Computed values

## ordered Hf<sub>0.5</sub>Ti<sub>0.5</sub>N(10-10) surface (P-3m1, #164), 8.9 Å thick film
LDA results
calculated band gap: 0.00 eV

## InMnVF<sub>6</sub> (P312, #149)
PET-OMat-S (machine-learned potential) results
volume: 17.7 Å³/atom

## CrMn<sub>3</sub>S<sub>6</sub> (R-3, #148), neutral interstitial fluorine, calculated in a cell of 30 atoms
OFR2 results
density of states within about 0.4 eV of the Fermi level: 0.537 states/eV per atom
spin polarisation near the Fermi level: -19.50 %
net spin moment of the cell: 15.4 μB
largest spin moment on one atom: 2.846 μB

## GaAl<sub>6</sub>P<sub>4</sub>As<sub>3</sub> (R3m, #160), neutral aluminum-on-arsenic antisite defect (site 1 of 3), calculated in a cell of 42 atoms
r²SCAN results
calculated widest gap near the Fermi level: 0.444 eV
calculated gap between filled and empty levels: 0.000 eV

## Hf2Ti2SnS10, Te substituting for S (next to 1 Sn and 2 Ti) in a sheet, 1 in 30
GGA-PBEsol results
ionization energy: 6.01 eV

## Y3C (R-3m), (11-20) surface, 7.1 Å film
rMS-RPBEl results
density of states within about 0.2 eV of the Fermi level: 0.930 states/eV per atom

## CsSnBiI6 (P-31c)
HSE results
calculated band gap: 2.86 eV

## ZrNiGe(001) surface (Pnma, #62), 10.9 Å thick film
HSE results
density of states within about 0.2 eV of the Fermi level: 0.327 states/eV per atom